Calculated properties

Formula	Symmetry	System	Functional	Result
PbGe9	I-4m2, No. 119	-0.5% (100) biaxial strain	PBEsol	density of states within about 0.2 eV of the Fermi level 0.084 states/eV per atom; energy relative to the unstrained cell 0.472 meV/atom; mean in-plane stress, positive in tension -0.518 GPa
MoPt3	Pm-3m, No. 221	-0.75% (001) biaxial strain	MEAM (force field)	volume 14.8 Å³ per atom